Simulation summary

rhombohedral InScN2 (No. 160)
functional: DFT (PBE)
remark: doubtful
mean electronic relative permittivity: 7.607
long-wavelength refractive index (mean over directions): 2.758

TiO2 (Fd-3m)
functional: DFT (PBEsol)
mean electronic relative permittivity: 3.226
observed: TiO2 (rutile, P42/mnm): electronic permittivity = 7

B1 aluminum nitride, +1.2% shear strain between [001] and [110]
functional: DFT (PBEsol)
mean electronic relative permittivity: 5.155
observed: unstrained AlN (P63mc): electronic permittivity = 4.6

stishovite (SiO2) (P42/mnm)
functional: DFT (LDA)
mean electronic relative permittivity: 3.500
observed: SiO2 (amorphous): electronic permittivity = 2.15 (high-frequency dielectric constant)

rock-salt sodium hydride, +1% biaxial strain in the (001) plane, other dimensions held
functional: AM05
mean electronic relative permittivity: 3.212
long-wavelength refractive index (mean over directions): 1.792
birefringence (extraordinary less ordinary index): -0.006
observed: unstrained NaH (B1, Fm-3m): refractive index = 1.47 (at 589 nm)

hexagonal Tl3Br2I (No. 187), +0.5% uniaxial strain along [0001]
functional: AM05
mean electronic relative permittivity: 5.471
long-wavelength refractive index (mean over directions): 2.339

rock-salt NaF (Fm-3m)
functional: PBE+D3(BJ)
mean electronic relative permittivity: 1.871
long-wavelength refractive index (mean over directions): 1.368
birefringence (extraordinary less ordinary index): 0.000
observed: electronic permittivity = 1.7 (from n squared), refractive index = 1.3258 (villiaumite, at 589 nm)

tetragonal Ga2Al3As5 (No. 119), +1.6% biaxial strain in the (001) plane
functional: DFT (PBE)
remark: doubtful
mean electronic relative permittivity: 11.82
long-wavelength refractive index (mean over directions): 3.438

orthorhombic MgZnF4 (No. 65)
functional: PBE+D3(BJ)
mean electronic relative permittivity: 2.241

cubic AlGa3N4 (No. 215), on the lattice of Sc3AlN4
functional: DFT (LDA)
remark: doubtful
mean electronic relative permittivity: 6.904
long-wavelength refractive index (mean over directions): 2.627

hexagonal InVC2 (No. 186)
functional: DFT (PBEsol)
remark: doubtful
mean electronic relative permittivity: 21.07
long-wavelength refractive index (mean over directions): 4.591

cubic rubidium aluminate (No. 227), on the lattice of CsAlO2
functional: DFT (LDA)
mean electronic relative permittivity: 2.846

orthorhombic HZO (No. 65)
functional: DFT (PBE)
mean electronic relative permittivity: 4.791
long-wavelength refractive index (mean over directions): 2.189

cubic cesium arsenide (No. 225), at 2 GPa
functional: DFT (PBE)
remark: doubtful
mean electronic relative permittivity: 9.006
long-wavelength refractive index (mean over directions): 3.001

SrTiO3 (P4mm), at 1.5 GPa
functional: DFT (PBE)
mean electronic relative permittivity: 6.177
long-wavelength refractive index (mean over directions): 2.485
birefringence (extraordinary less ordinary index): -0.008
observed: SrTiO3 (Pm-3m) at ambient pressure: electronic permittivity = 6.1 (from refractive index squared); SrTiO3 (cubic, Pm-3m) at ambient pressure: refractive index = 2.4082 (at 589 nm); SrTiO3 (phase not stated) at ambient pressure: size of the birefringence = 0.001 (single crystal, 99% 18O-substituted, ferroelectric, approximate low-temperature maximum, zero field, rotating analyzer)

aluminum antimonide
functional: DFT (LDA)
mean electronic relative permittivity: 11.81
long-wavelength refractive index (mean over directions): 3.436
birefringence (extraordinary less ordinary index): 0.000
observed: electronic permittivity = 10 (300 K), refractive index = 3.4 (approximate)